Pb5Se5Te (space group C2/m) | vdW-DF-cx | density of states within about 0.4 eV of the Fermi level 0.625 states/eV per atom
MnFeCo4Ga2 (space group R3m), R3m-ordered, unlike-pair fraction 50% | r2SCAN+rVV10 | density of states within about 0.4 eV of the Fermi level 0.615 states/eV per atom | spin polarisation near the Fermi level -12.41 % | largest spin moment on one atom 3.204 μB
ordered HfS1.5Te0.5 (space group C2/m), uniaxially strained by -1% along [010] | rev-vdW-DF2 | density of states within about 0.4 eV of the Fermi level 0.181 states/eV per atom | energy relative to the unstrained cell 0.891 meV/atom | uniaxial stress, positive in tension -0.893 GPa
Ni5Cu7 (space group P3m1), -2.4% (0001) biaxial strain | PBEsol | density of states within about 0.4 eV of the Fermi level 0.914 states/eV per atom | spin polarisation near the Fermi level -30.42 % | largest spin moment on one atom 0.418 μB | energy relative to the unstrained cell 17.32 meV/atom | mean in-plane stress, positive in tension -10.88 GPa
TaSn2Pt2Se10 (space group P-3m1), uniaxially strained by +1.6% along [1-100] | SCAN+rVV10 | density of states within about 0.4 eV of the Fermi level 0.201 states/eV per atom
Ti2AsPSe8 (space group C2/m), -3.6% (001) biaxial strain, out-of-plane dimension fixed | mBEEF | density of states within about 0.4 eV of the Fermi level 0.305 states/eV per atom
HfNbSe4 (space group P-3m1) | vdW-DF3-opt2 | density of states within about 0.4 eV of the Fermi level 0.388 states/eV per atom
NiSn4 (space group P3121), on the lattice of IrSn4 | PBEsol | density of states within about 0.4 eV of the Fermi level 0.451 states/eV per atom | shear modulus (Hill average) 24.90 GPa | Young's modulus (Hill average) 65.99 GPa | elastic constant C11 92.33 GPa | elastic constant C12 47.63 GPa | elastic constant C13 43.98 GPa
Pd2Ni13 (space group P-1), constrained to the Pd2Cu13 lattice | PBEsol | density of states within about 0.4 eV of the Fermi level 1.570 states/eV per atom | spin polarisation near the Fermi level -69.10 % | largest spin moment on one atom 0.715 μB
TaNb2MoC4 (space group P-1), C2/m-type ordering | PBEsol | density of states within about 0.4 eV of the Fermi level 0.370 states/eV per atom
Mo6Ni7 (space group R-3m), uniaxially strained by +2% along [1-100] | PBEsol | density of states within about 0.4 eV of the Fermi level 1.192 states/eV per atom | energy relative to the unstrained cell 3.765 meV/atom | uniaxial stress, positive in tension 5.027 GPa
YMnFeSi2 (space group F222), F222-type ordering | optPBE-vdW | density of states within about 0.4 eV of the Fermi level 0.751 states/eV per atom | spin polarisation near the Fermi level -34.53 % | largest spin moment on one atom 1.884 μB